First-principles data

Compound; Symmetry; Theory; Density [g/cm³]; Mean distance to the nearest neighbour [Å]; Lattice constant a [Å]; Lattice constant c [Å]; Mean distance from the Ru site to its 6 nearest neighbours [Å]
Nb₂RuCo₃; P6₃/mmc, no. 194; r²SCAN; 9.511; 2.506; 4.763; 8.240; 2.501